Simulation summary

Formula	Space group	System	Functional	Remark	Result
wurtzite AlN	P6$_{3}$mc, #186	Zr replacing Al next to Hf replacing Al (Zr$_\text{Al}$–Hf$_\text{Al}$), charge +1, spin 1/2, about C1 symmetry, nucleus: Al with 4 N at 1.88 to 1.90 Å, 5.43 Å from the atom with the most spin, mean of 2 alike	HSE06	-	²⁷Al C$_{Q}$ 2.53 MHz; nuclear quadrupole coupling asymmetry η 0.11; spin density integrated over the atom's Voronoi cell 0.004 electrons; s-projected spin magnetization within the atom's PAW sphere 0.001 electrons; net p-electron spin within the atom's projector augmented-wave sphere 0.001 electrons
alpha-Al$_{2}$O$_{3}$	R$\bar{3}$c, #167	Ca replacing Al (Ca$_\text{Al}$), charge 0, spin 1/2, about C1 symmetry, nucleus: Al with 6 O at 1.84 to 2.00 Å, 1.87 Å from the atom with the most spin	HSE06	the sign means little, as η is near 1	²⁷Al C$_{Q}$ -2.25 MHz; nuclear quadrupole coupling asymmetry η 0.93
diamond (C)	-	Sn on a lattice site next to Al on a lattice site (Sn$_\text{C}$–Al$_\text{C}$), charge 0, spin 1/2, about Cs symmetry, nucleus: Al with 9 C at 1.76 to 2.25 Å and 1 Sn at 2.32 Å, part of the defect, 1.76 Å from the atom with the most spin	HSE06	-	²⁷Al C$_{Q}$ -13.2 MHz; nuclear quadrupole coupling asymmetry η 0.17; spin density integrated over the atom's Voronoi cell 0.021 electrons; s-projected spin magnetization within the atom's PAW sphere -0.005 electrons; net p-electron spin within the atom's projector augmented-wave sphere 0.015 electrons; atomic d spin population ρ$_{d}$ (PAW sphere) 0.023 electrons
cubic Y$_{2}$O$_{3}$	-	Zr replacing Y next to Al replacing Y (Zr$_\text{Y}$–Al$_\text{Y}$), charge 0, spin 1/2, on the Y site with 6 O at a mean 2.28 Å and the Y site with 6 O at a mean 2.28 Å, about C1 symmetry, nucleus: Al with 4 O at 1.82 to 1.86 Å, part of the defect, 3.26 Å from the atom with the most spin	DD-PBE0 on HSE06 geometries	-	²⁷Al C$_{Q}$ -10.6 MHz; spin density integrated over the atom's Voronoi cell 0.008 electrons